DFT results

1. double perovskite Ba$_2$YSbO$_6$(111) slab, terminated by a half layer of Y over BaO$_3$, from the bulk band edges: HSE06 ionization energy 3.81 eV
2. rock-salt HoSe [Fm-3m], (111) surface, ending in half a plane of Se over Ho: r2SCAN specific surface energy 0.97 J/m2
3. luzonite-type InGa$_3$P$_4$, Ni-for-Ga substitution: r2SCAN with HSE06 band edges PL band width W(300 K) for hole capture by the -2 state 0.25 eV
4. PtSi$_3$P$_2$ [P1], Se-for-P substitution, 1a position (0.44, 0.68, 0.33), optimal growth conditions for forming this defect: r2SCAN with HSE06 band edges (remark: further charges may be stable) defect formation energy at mid-gap 0.62 eV
5. kesterite Cu$_2$ZnSnSe$_4$ [I$\bar{4}$], Sn-on-Zn antisite: HSE06 (remark: further charges may be stable) (2+/1+) defect level above the top of the valence band 0.56 eV, (2+/1+) defect level below the bottom of the conduction band 0.43 eV
6. kyanite-type Al$_2$GeO$_5$, Cl-for-O substitution, 2i site at (0.05, 0.29, 0.06): HSE06 (1+/1-) defect level above the top of the valence band 4.42 eV, (1+/1-) defect level below the bottom of the conduction band 1.62 eV
7. Ca2Bi2Se5 [P-3m1], Er on Ca's site: r2SCAN+rVV10 with HSE06 band edges (remark: 4f levels left out) (1+/0) defect level above the top of the valence band 1.44 eV, (1+/0) defect level below the bottom of the conduction band 0.01 eV
8. NZP-type RbZr$_2$(PO$_4$)$_3$, Cl-for-O substitution, 36f site at (0.05, 0.21, 0.2), most favorable growth conditions for the defect: r2SCAN with HSE06 band edges defect formation energy at mid-gap 1.27 eV
9. Bi$_7$Ta$_3$O$_{18}$ [P1], F-for-O substitution, 1a position (0.32, 0.47, 0.93), optimal growth conditions for forming this defect: r2SCAN with HSE06 band edges defect formation energy of the +1 charge state for E$_F$ at the valence band edge -1.95 eV, defect formation energy of the 0 charge state for E$_F$ at the valence band edge 1.15 eV, defect formation energy of the -1 charge state for E$_F$ at the valence band edge 4.31 eV
10. beta-Mg$_2$V$_2$O$_7$, interstitial H: r2SCAN with HSE06 band edges (remark: further charges may be stable) PL band width W(300 K) for hole capture by the 0 state 0.74 eV
11. ErZn$_{12}$(110) slab [I4/mmm], terminated by a half layer of Zn over 2 Zn and 2 Zn and, on the other side, terminated by a half layer of Zn over ErZn$_2$: r2SCAN average surface formation energy 1.36 J/m2, average tensile surface stress (τ$_{11}$ + τ$_{22}$)/2 0.4 N/m
12. Cd$_3$ZnSe$_4$ [P$\bar{4}$3m], Cd-on-Zn antisite, at the allowed chemical potentials that minimize its formation energy: r2SCAN+rVV10 with HSE06 band edges defect formation energy at mid-gap -0.03 eV
13. Ca2ZnSi2O7 [P-421m], (110) surface, ending in SiO over 2 O and, on the other side, ending in Ca over 2 O: r2SCAN average surface formation energy 1.23 J/m2, occupied surface-state energy relative to the VBM 0.43 eV, energy separation of unfilled surface states below the conduction-band bottom 0.68 eV, average tensile surface stress (τ$_{11}$ + τ$_{22}$)/2 -0.4 N/m
14. AgVTeO$_5$(001) slab [P2$_1$/c], terminated by a half layer of O over Te, Ag, O, O, O, V, a half layer of O and 2 O, from the bulk band edges: r2SCAN ionization energy 5.81 eV
15. Co2B [I4/mcm], (101) surface, ending in Co over B: r2SCAN work function φ 4.41 eV
16. CsBiF$_6$ [R$\bar{3}$], F self-interstitial: r2SCAN with HSE06 band edges ZPL position for hole capture by a center of charge -1 3.23 eV, Franck–Condon shift for hole capture at charge -1 1.10 eV, average vibrational quantum for hole capture by a center of charge -1 22 meV, Huang–Rhys factor (lower bound) for hole capture in the -1 charge state 50.1, classical hole capture barrier from the configuration coordinate diagram (initial charge -1) 1.03 eV, PL peak position for radiative hole capture by the -1 charge state 2.13 eV
17. Mg$_2$CdSe$_3$ [Cc], N-for-Se substitution, Wyckoff position 4a (0.37, 0.26, 0.63): r2SCAN+rVV10 with HSE06 band edges N$_{unpaired}$ (q = +2) 1, N$_{unpaired}$ (q = +1) 0.00, N$_{unpaired}$ (q = 0) 1, N$_{unpaired}$ (q = -1) 0.00
18. LiPu$_3$Br$_8$ [R$\bar{3}$m]: r2SCAN+rVV10 magnitude of m$_s$(Pu) with SOC 5.12 μB, total spin magnetic moment with spin-orbit coupling 16.58 μB per formula unit
19. Sc4SeS2 [R-3m], dilute Al solute: r2SCAN (remark: it replaces Se) ΔH$_{sol}$ at saturation 1.16 eV, volume change of the host lattice 3.4 Å³ per solute atom
20. AgGa$_3$As$_2$Se$_2$ [P$\bar{4}$m2], N-for-Se substitution: r2SCAN with HSE06 band edges (0/1-) defect level above the top of the valence band 0.17 eV, (0/1-) defect level below the bottom of the conduction band 0.77 eV
21. SrIn$_4$ [I4/mmm], bismuth dissolved at low concentration: r2SCAN (remark: it replaces In; with a chemical potential of -0.09 eV for the replaced atom) solution enthalpy referenced to the pure solute element 0.50 eV
22. Hf$_2$AlGe$_3$(001) slab [Amm2], terminated by Ge over Hf: r2SCAN work function φ 4.16 eV
23. Sr$_2$TiO$_3$F$_2$ [P4/nmm], N-for-O substitution, 4f site at (0.75, 0.25, 0.29), at the chemical potential limit giving the lowest defect formation energy: r2SCAN with HSE06 band edges (remark: further charges may be stable) defect formation energy of the 0 charge state for E$_F$ at the valence band edge 1.87 eV, defect formation energy of the -1 charge state for E$_F$ at the valence band edge 3.72 eV
24. Sr$_5$SeS$_4$ [C2/m], Tb-for-Sr substitution, Wyckoff position 4i (0.4, 0, 0.6), at the chemical potential limit that most favours the defect: r2SCAN+rVV10 with HSE06 band edges (remark: further charges may be stable) defect formation energy of the +1 charge state for E$_F$ at the valence band edge -2.55 eV, defect formation energy of the 0 charge state for E$_F$ at the valence band edge 0.69 eV